First-principles data

* ScGa2Al3 [C2/c]: r²SCAN intensity reflection coefficient at 450 nm 70 %, intensity reflection coefficient at 550 nm 70 %, intensity reflection coefficient at 633 nm 70 %, intensity reflection coefficient at 650 nm 70 %
* Ca-Ag-Al compound Ca2Ag6Al3 [R-3c]: r²SCAN wavelength at the reflectance minimum 440 nm, dip reflectivity R_dip 52 %
* C18H16N2PtS2 [Cc]: r2SCAN+rVV10 electron DOS effective mass 13 m_0, NC (300 K) 1.1e+21 cm^-3, energy separation to the next conduction band 0.00 eV, mh* 26 m_0, valence band DOS mass 16 m_0, Nv at 300 K 1.6e+21 cm^-3
* Ti2Co2Ni [Cmcm]: r²SCAN Curie temperature TC 617 K, mean-field transition temperature TMF 1150 K, Weiss temperature θW 915 K, spin-wave bandwidth 918 meV
* C7H9FO2 [C2/c]: r2SCAN+rVV10 mean C Bader volume 9.6 Å3, mean H Bader volume 5.9 Å3, mean O Bader volume 15.5 Å3, mean F Bader volume 14.3 Å3
* Nb-Fe-Pd compound NbFe2Pd6 [C2/m]: r²SCAN ΔHf -0.2 eV/atom
* potassium manganese iodide (K2MnI5) [I4mm]: r2SCAN+U+rVV10 shortest Mn–I distance 2.70 Å, shortest K–I distance 3.78 Å
* Mn2O10P3 [P-1]: r2SCAN+U magnetic moment 0.6 μB/atom
* Sr4Ir [Fdd2]: r²SCAN elastic modulus c44 11.2 GPa, elastic modulus c55 8.1 GPa, elastic modulus c66 8.9 GPa
* As2O8ScTl3 [P-3m1]: r²SCAN energy separation between the two highest valence bands 0.00 eV
* Y-Ir-Zn compound Y2IrZn [P2_1/m]: r²SCAN elastic modulus c11 116 GPa, elastic modulus c12 80.1 GPa, elastic modulus c13 58.7 GPa, elastic modulus c22 123 GPa, elastic modulus c23 80.1 GPa, elastic modulus c33 109 GPa
* sodium silver bismuth selenide (NaAg2Bi3Se6) [C2/m]: r2SCAN+rVV10 mean Na Bader volume 9.1 Å3, mean Ag Bader volume 20.0 Å3, mean Bi Bader volume 23.5 Å3, mean Se Bader volume 30.0 Å3
* lanthanum nickel silicide (LaNi2Si) [R-3m]: r²SCAN product of resistivity and electron mean free path along the least favourable axis 25.7 ×10⁻¹⁶ Ω m²
* potassium actinium protactinium sulfide (K3Ac3PaS8) [R-3m]: r2SCAN+rVV10 mean K Bader volume 22.0 Å3, mean Ac Bader volume 25.5 Å3, mean Pa Bader volume 20.6 Å3, mean S Bader volume 37.3 Å3
* PtAg2Zn6 [C2/c]: r²SCAN mean Bader effective charge QB of Pt -1.04 e, mean Bader effective charge QB of Ag -0.32 e, mean Bader effective charge QB of Zn 0.28 e
* Sr-Mg-Ag-Zn compound Sr2MgAg3Zn4 [P-4m2]: r²SCAN per-atom electron population of the occupied Ag(4d) states 9.9, occupied Ag 4d band center relative to the Fermi level -5.16 eV, per-atom electron population of the occupied Zn(3d) states 10, occupied Zn 3d band center relative to the Fermi level -7.47 eV
* Zr-Ir-Au-Al compound Zr3IrAu2Al3 [P-62m]: r²SCAN (remark: metallic, and in good metals electrons carry most of the heat) Pugh ratio (K/G) 2.06, speed of longitudinal sound waves 5.13 km/s, transverse sound velocity 2.79 km/s, Debye velocity 3.11 km/s, Debye temperature (ΘD) 352 K, minimum lattice thermal conductivity 0.86 W m-1 K-1
* ReCO4N3H6 [P-1]: r2SCAN+rVV10 energy above the convex hull 21 meV per atom, cohesive energy (E_coh) 4.56 eV/atom, density ρ 3.47 g cm⁻³, formation energy with SOC -0.851 eV/atom
* Zr-Pd-Al compound Zr6PdAl2 [P-62m]: r²SCAN mean Bader effective charge QB of Zr 0.83 e, mean Bader effective charge QB of Pd -2.11 e, mean Bader effective charge QB of Al -1.43 e
* strontium thorium zirconium nitride (Sr4Th3ZrN8) [R-3m]: r²SCAN electric field gradient Vzz at Th 41.3 ×10²¹ V/m², thorium electric field gradient (EFG) asymmetry parameter 0.23, magnitude of the Th quadrupole coupling constant 3107 MHz, highest NQR transition frequency for Th 923 MHz, electric field gradient Vzz at Zr 3.17 ×10²¹ V/m², zirconium electric field gradient (EFG) asymmetry parameter 0.00
* yttrium cobalt germanide (Y2CoGe3) [Cm]: r²SCAN electric field gradient Vzz at Co -3.17 ×10²¹ V/m², cobalt electric field gradient (EFG) asymmetry parameter 0.91, magnitude of the Co quadrupole coupling constant 32.2 MHz, highest NQR transition frequency for Co 6.29 MHz
* rubidium cadmium tin bromide (RbCdSnBr6) [P-31c]: r2SCAN+rVV10 mean Rb Bader volume 29.7 Å3, mean Cd Bader volume 17.0 Å3, mean Sn Bader volume 18.7 Å3, mean Br Bader volume 41.2 Å3
* potassium cerium actinium telluride (K2CeAcTe4) [P2/m]: r2SCAN+rVV10 electron DOS effective mass 16 m_0, NC (300 K) 1.7e+21 cm^-3, E(next same-spin CB) − E(lowest CB) 0.00 eV, valence band DOS mass 24 m_0, Nv at 300 K 3e+21 cm^-3, valence-band separation Ev1 − Ev2 within the VBM spin channel 0.77 eV
* potassium beryllium hydride (K2BeH4) [Pnma]: r2SCAN shifted to the HSE06 gap energy at which direct absorption first reaches 1 per micrometre 6.09 eV, calculated E_onset − Eg 0.17 eV, energy at which direct absorption first reaches 10 per micrometre 6.41 eV, α_dir(589 nm) 0.00 per μm, ideal PCE at 0.5 μm absorber thickness (direct transitions only) 0.0 %
* Mg2Co3CrS8 [R-3m]: r2SCAN shifted to the HSE06 gap calculated E_onset − Eg 0.45 eV, energy at which direct absorption first reaches 10 per micrometre 2.66 eV, α_dir(589 nm) 0.00 per μm, ideal PCE at 0.5 μm absorber thickness (direct transitions only) 12.2 %
* KCaI3 (potassium calcium iodide) [Cmcm]: r2SCAN+rVV10 shifted to the HSE06 gap energy at which direct absorption first reaches 1 per micrometre 5.01 eV, calculated E_onset − Eg 0.39 eV, energy at which direct absorption first reaches 10 per micrometre 5.65 eV, α_dir(589 nm) 0.00 per μm, ideal PCE at 0.5 μm absorber thickness (direct transitions only) 0.0 %
* Ti-Fe-Ga compound Ti2FeGa [P4/mmm]: r²SCAN bulk modulus 131 GPa
* silver copper cobalt fluoride (Ag2CuCoF6) [P2_1/c]: r2SCAN+U magnetisation μ0M 0.19 T
* Na2S3Si [P2_1/c]: r²SCAN electron effective mass at 7° from the normal to the ab plane 0.71 m_0, conduction-band effective mass at 7° from the a axis 1.8 m_0, electron effective mass along b 2.9 m_0
* lead dysprosium copper selenide (PbDyCuSe3) [Pnma]: r2SCAN shifted to the HSE06 gap RI at 589 nm (along a) 3.47, nb(589 nm) 3.68, c-axis refractive index at 589 nm 3.45
* Pd3AuSn6 [R-3m]: r²SCAN shear modulus of elasticity 26.6 GPa, Young's modulus E 72.9 GPa, negative ratio of transverse to axial strain 0.37, density ρ 9.19 g cm⁻³, K 92.1 GPa, universal anisotropy 0.26
* Ca-Pd-Ga compound Ca2PdGa [P2_1/m]: r²SCAN shortest Pd–Ga distance 2.50 Å, shortest Ca–Pd distance 3.06 Å, shortest Ca–Ga distance 3.10 Å